crystal	system	method	remark	initial-state In 1s binding-energy shift (relative to its element's mean in the defect-free film) [eV]	initial-state In 1s binding-energy shift (relative to the same atom without the defect) [eV]
amorphous InGaZnO4	In atom (bonded to 5 O and 1 H; to 6 O without the defect; 1.86 Å from the defect) at interstitial H (charge -1; as H on metal; nearest metals Zn at 1.7 Å, In at 1.9 Å, Zn at 2.6 Å, Zn at 3.4 Å and Ga at 3.4 Å)	r²SCAN	not checked against measurements; a learned potential made the glass; usually not the lowest form at this charge; without the cell's charged background, about 0.2 eV higher per unit of positive charge; with the core hole its sign may differ	-0.17	0.04